chalcopyrite AlCuS2 was studied in HSE06, where its computed width of the largest electronic gap close to EF equals 3.172 eV and its computed energy gap between occupied and unoccupied states equals 3.172 eV. As measured, it has a band gap of 3.5 eV (chalcopyrite, 298 K).
A thin (110)-oriented layer of Bi2GaIn (around 13 Å in thickness, indices relative to the ordered structure's axes, outermost Bi exchanged for Sb) was studied in TASK, where its work function φ equals 4.0 eV.
Within WC, neutral Ge_Rh in IrRhSrGe2 (space group #119) (vs. pure elements, 25 atoms/cell) (remark: doubtful: it includes the strain energy of another functional's geometry) is found to have a formation energy of 2.4 eV.
Ca substituting for Nb (5-fold site) in gamma-Nb4N3 (space group I4/mmm) (1 in 20) was studied in HSE06, where its DOS near EF (about ±0.4 eV) equals 0.319 states/eV per atom.
HgS(100) (space group #31) (9.6 Å thick) was studied in r2SCAN, where its surface energy γ equals 0.1 J/m^2.
Within r2SCAN, vanadium replacing Ti in ZnTi2N MAX phase (substituted fraction x = 1/16) is found to have a substitutional energy of 0.8 eV.
A neutral O interstitial in BaYCu2Ge2 (space group P-3m1) (24-atom cell) was studied in PBEsol, where its DOS near EF (about ±0.4 eV) equals 0.357 states/eV per atom.
Within r2SCAN, Ti2IrGe2 (space group C2/m) is found to have a mean atomic volume of 16 A^3/atom.
Within DD-RSH-CAM, Pt2Ti2GeSi (space group #160) is found to have a computed width of the largest electronic gap close to EF of 1.468 eV and a computed energy gap between occupied and unoccupied states of 1.468 eV.
Within SOGGA11, Ru substituting for Al in Al6Ge5 (space group R-3c) (1 in 24) (remark: doubtful: it includes the strain energy of another functional's geometry) is found to have a substitutional energy of 1.5 eV.
GaMg2PN4 (space group #31) was studied in HSE06, where its computed energy band gap equals 4.1 eV.
ZrPd5In4 (space group P4/mmm) was studied in r2SCAN, where its mean atomic volume equals 18 A^3/atom.
Within r2SCAN+rVV10+SOC, Pb2SrF6(001) (space group #71) (18.6 Å thick) is found to have an EA of 2.3 eV.
Within HISS, PtCaH4(001) (space group #71) (10.2 Å thick) (remark: doubtful: it includes the strain energy of another functional's geometry) is found to have a surface energy γ of 0.2 J/m^2.
Within PBEsol, AlMo2WN4 (space group #156) is found to have a heat of formation of -0.5 eV per atom.
The (110) surface of ScZrPtPd (space group F-43m) (9.3 Å film) was studied in r2SCAN+SOC (remark: doubtful: it includes the strain energy of another functional's geometry), where its surface energy γ equals 1.3 J/m^2.
Within PBEsol+DMFT, W2NbS3Se3 (space group #156) is found to have a largest persistent d-electron local moment in the paramagnet of 0.218 μ_B and a maximum equal-time d-shell moment of 1.698 μ_B.
Within PBEsol, Ga4Ag2Sc3(001) (space group #12) (21.8 Å thick) is found to have a computed energy band gap of 0.0 eV.
Within HSE06, Pd2PtTe6(11-20) (space group #148) (10.5 Å thick) (remark: doubtful: it includes the strain energy of another functional's geometry) is found to have a surface energy γ of 0.4 J/m^2.
Al3Pd2RhZr3(10-10) (space group #189) (12.4 Å thick) was studied in r2SCAN, where its DOS near EF (about ±0.2 eV) equals 0.670 states/eV per atom.
Zn4Ni5Cr (space group #123) was studied in r2SCAN+rVV10, where its DOS near EF (about ±0.2 eV) equals 0.536 states/eV per atom.
Within PBEsol, InZnAgTi(110) (space group #99) (8.4 Å thick) is found to have a computed energy band gap of 0.0 eV.
Ir7Ru9 (space group #156) was studied in vdW-DF-cx, where its DOS near EF (about ±0.4 eV) equals 0.933 states/eV per atom.
W_Si in sinoite (Si2N2O) (substituted fraction x = 1/24) was studied in r2SCAN (remark: doubtful: two programs disagree under PBEsol), where its largest local spin magnetic moment μ_spin equals 0.880 μ_B.